At the DFT (r2SCAN) level, Sr2CuNiN2 (Pmmm, No. 47) shows an elastic modulus c11 of 263 GPa, an elastic modulus c12 of 38.0 GPa, an elastic modulus c13 of 47.5 GPa, an elastic modulus c22 of 204 GPa, an elastic modulus c23 of 54.5 GPa and an elastic modulus c33 of 145 GPa.
According to r²SCAN+rVV10, LiAg2Br3 (Cc, No. 9) has a nearest-neighbour bond length d(Li–Br) of 2.49 angstrom and a nearest-neighbour bond length d(Ag–Br) of 2.66 angstrom.
At the DFT (r2SCAN) level, Sc2Zn3Al (Fmmm, No. 69) shows a g(E_F) of 0.53 per eV per atom.
At the hybrid DFT (HSE06) level, Nb2PtS6 (C2/m, No. 12) shows a calculated band gap E_g of 0.00 eV.
At the DFT (r2SCAN) level, Lu2ZnO4 (C2/m) shows a m_h at 3° to the (100) plane normal of 1.2 mₑ, a b-axis hole effective mass of 3.5 mₑ and a hole effective mass at 3 degrees from the crystallographic c direction of 3.9 mₑ.
According to r²SCAN+U, Ba4MnTa3O12 (Im-3m, No. 229) has an interband contribution to ε_2 at 0.5 eV of 0.51, an interband contribution to ε_2 at 0.75 eV of 0.00, an interband contribution to ε_2 at 1 eV of 0.01, an interband contribution to ε_2 at 1.25 eV of 0.35, an interband contribution to ε_2 at 1.5 eV of 0.95 and an interband contribution to ε_2 at 2 eV of 0.46.
According to hybrid DFT (HSE06), Ba2ZnO3 (C2/c) has a calculated band gap E_g of 4.41 eV.
At the r²SCAN+rVV10 shifted to the HSE06 gap level, Fr2NaDyBr6 (Fm-3m) (remark: 4f levels left out) shows a refractive index n (λ → ∞) of 1.78, an ion-clamped dielectric constant of 3.17, a real refractive index (589 nm) of 1.81, an Abbe no. of 34, an optical absorption edge at 1 μm⁻¹ (direct transitions only) of 5.72 eV and a calculated absorption onset relative to the band gap of 0.16 eV.
According to DFT (r2SCAN), Ti2PdZn5 (I4/mmm, No. 139) has a formation energy per atom of -0.32 eV per atom.
According to r²SCAN+rVV10, CaSb3 (P-1, No. 2) has a formation energy per atom of -0.53 eV per atom.
According to DFT (r2SCAN), CuZrSnS4 (Imma, No. 74) has a formation energy per atom of -0.98 eV per atom.
According to DFT (r2SCAN), TlCrAsO6 (C2, No. 5) has a mean atomic volume of 11.1 Å3/atom.